Simulation summary

Crystal; Space group; System; Method; Remark; Result
h-BN; P63/mmc; Mg on B's site next to interstitial H, at the measured lattice, charge +1, spin 1/2, about C1 symmetry, nucleus: B with 3 N at 1.44 to 1.45 Å, 1.44 Å from the atom with the most spin; HSE06 hybrid DFT; -; "quadrupole coupling eQVzz/h of ¹¹B 3.66 MHz; field-gradient asymmetry η 0.14; net spin on the atom (in its Voronoi cell) 0.005 electrons; net s spin on the atom (in its PAW sphere) -0.002 electrons; net p spin on the atom (in its PAW sphere) -0.001 electrons"
diamond (carbon); -; Mg–B complex (Mg_C–B_C), charge +1, spin 1, about C3v symmetry, nucleus: B with 3 C at 1.53 Å and 1 Mg at 1.87 Å, part of the defect, 3.26 Å from the atom with the most spin; HSE06 hybrid DFT; -; "quadrupole coupling eQVzz/h of ¹¹B 4.86 MHz; field-gradient asymmetry η 0.00; net spin on the atom (in its Voronoi cell) -0.003 electrons; net s spin on the atom (in its PAW sphere) -0.002 electrons; net p spin on the atom (in its PAW sphere) 0.001 electrons"
magnesium oxide (MgO); -; Ga–B complex (Ga_Mg–B_Mg), charge +1, spin 1/2, about Cs symmetry, nucleus: B with 3 O at 1.53 Å and 3 Mg at 2.53 Å, part of the defect and with the most spin; r2SCAN on HSE06 geometries; this charge is never the stable one; "quadrupole coupling eQVzz/h of ¹¹B -1.49 MHz; net spin on the atom (in its Voronoi cell) 0.652 electrons"